With r2SCAN+rVV10, we obtain for amorphous Ge$_{29}$Se$_{36}$Si$_{35}$ (remark: a learned potential made the glass) a harmonic heat capacity (100 K) of 0.228 J/(g K), a harmonic heat capacity (150 K) of 0.293 J/(g K), a harmonic heat capacity (200 K) of 0.334 J/(g K), a harmonic heat capacity (250 K) of 0.359 J/(g K), a harmonic heat capacity (300 K) of 0.375 J/(g K) and a harmonic heat capacity (400 K) of 0.393 J/(g K).
Calculations on amorphous Si$_{0.5}$K$_{0.3}$Na$_{0.2}$O$_{1.25}$ with r2SCAN+rVV10 (remark: a learned potential made the glass) yield a harmonic heat capacity (500 K) of 0.937 J/(g K) and a harmonic heat capacity (600 K) of 0.981 J/(g K).
Calculations on amorphous Si$_{0.58}$Zn$_{0.33}$Sr$_{0.09}$O$_{1.58}$ with r2SCAN+rVV10 (remark: a learned potential made the glass) yield a harmonic heat capacity (500 K) of 0.748 J/(g K) and a harmonic heat capacity (600 K) of 0.787 J/(g K).
Calculations on amorphous H43Si30N17O10 at 2.040 g/cm³ with r2SCAN+rVV10 (remark: a learned potential made the glass) yield a harmonic heat capacity (500 K) of 1.28 J/(g K) and a harmonic heat capacity (600 K) of 1.40 J/(g K).
Calculations on amorphous Hf$_{0.77}$Si$_{0.09}$Zr$_{0.09}$Ta$_{0.05}$O$_{2.025}$ with r2SCAN+rVV10 (remark: a learned potential made the glass) yield a harmonic heat capacity (500 K) of 0.351 J/(g K) and a harmonic heat capacity (600 K) of 0.364 J/(g K).
Calculations on amorphous Si$_{0.6}$La$_{0.24}$Al$_{0.16}$O$_{1.8}$ with r2SCAN+rVV10 (remark: a learned potential made the glass) yield a harmonic heat capacity (100 K) of 0.220 J/(g K), a harmonic heat capacity (150 K) of 0.328 J/(g K), a harmonic heat capacity (200 K) of 0.416 J/(g K), a harmonic heat capacity (250 K) of 0.488 J/(g K), a harmonic heat capacity (300 K) of 0.546 J/(g K) and a harmonic heat capacity (400 K) of 0.632 J/(g K).
Calculations on amorphous Al$_{0.35}$Si$_{0.35}$K$_{0.25}$Sr$_{0.05}$O$_{1.4}$ with r2SCAN+rVV10 (remark: a learned potential made the glass; the cells have voids) yield a harmonic heat capacity (500 K) of 0.892 J/(g K) and a harmonic heat capacity (600 K) of 0.937 J/(g K).
With r2SCAN+rVV10, we obtain for amorphous In$_{0.91}$Mg$_{0.09}$O$_{1.455}$ (remark: a learned potential made the glass) a harmonic heat capacity (100 K) of 0.167 J/(g K), a harmonic heat capacity (150 K) of 0.245 J/(g K), a harmonic heat capacity (200 K) of 0.304 J/(g K), a harmonic heat capacity (250 K) of 0.345 J/(g K), a harmonic heat capacity (300 K) of 0.375 J/(g K) and a harmonic heat capacity (400 K) of 0.411 J/(g K).
Calculations on amorphous Ca$_{0.7}$Zr$_{0.2}$Mg$_{0.1}$ with r2SCAN (remark: a learned potential made the glass; the alloy has partly unmixed) yield a harmonic heat capacity (100 K) of 0.392 J/(g K), a harmonic heat capacity (150 K) of 0.451 J/(g K), a harmonic heat capacity (200 K) of 0.476 J/(g K), a harmonic heat capacity (250 K) of 0.488 J/(g K), a harmonic heat capacity (300 K) of 0.495 J/(g K) and a harmonic heat capacity (400 K) of 0.502 J/(g K).
Calculations on amorphous Hf$_{0.5}$W$_{0.27}$La$_{0.23}$O$_{2.155}$ with r2SCAN+rVV10 (remark: a learned potential made the glass) yield a harmonic heat capacity (100 K) of 0.134 J/(g K), a harmonic heat capacity (150 K) of 0.191 J/(g K), a harmonic heat capacity (200 K) of 0.234 J/(g K), a harmonic heat capacity (250 K) of 0.267 J/(g K), a harmonic heat capacity (300 K) of 0.291 J/(g K) and a harmonic heat capacity (400 K) of 0.323 J/(g K).
With r2SCAN+rVV10, we obtain for amorphous Ga$_{21}$Te$_{79}$ (remark: a learned potential made the glass) a harmonic heat capacity (500 K) of 0.214 J/(g K) and a harmonic heat capacity (600 K) of 0.214 J/(g K).
With r2SCAN+rVV10, we obtain for amorphous Zr76La16Hf8 oxide (remark: a learned potential made the glass) a harmonic heat capacity (100 K) of 0.167 J/(g K), a harmonic heat capacity (150 K) of 0.258 J/(g K), a harmonic heat capacity (200 K) of 0.327 J/(g K), a harmonic heat capacity (250 K) of 0.377 J/(g K), a harmonic heat capacity (300 K) of 0.412 J/(g K) and a harmonic heat capacity (400 K) of 0.457 J/(g K).